Calculated properties

amorphous InGaZnO4, In atom (neighbours O at 2.05, 2.11, 2.11, 2.21 and 2.38 Å; nearest metal Ga at 3.02 Å; 2.8 Å from the defect) at an O vacancy holding one H (charge 0; as H on metal; the missing O was bonded to 3 In and 1 Zn; nearest metals In at 2.1 Å, Zn at 2.3 Å, In at 2.5 Å, In at 2.8 Å and Ga at 3.0 Å) by r2SCAN meta-GGA (remark: a learned potential made the glass; this form is never the stable one in HSE06) => integrated s spin density within the atom's PAW sphere 0.005 electrons, p-orbital spin population in the atom's PAW sphere 0.003 electrons, d-projected spin population within the atomic PAW sphere 0.000 electrons